First-principles data

formula  case  method  remark  net Mo gain per ALD cycle at a substrate temperature of 200 °C [atoms/nm²]
Mo growth on Mo(110) by thermal ALD, half-cycle A: MoO2Cl2, half-cycle B: H2  doses: 10 Pa for 2 s then 100 Pa for 10 s, with 5 s purges  a mean-field microkinetic model on r2SCAN+rVV10//rev-vdW-DF2 (worse than guessing on published processes)  this model missed its lab check; saturation is unsure, as dense layers rebuild the surface; no growth of Mo; that may be false, as this functional puts deposition too far uphill  0.00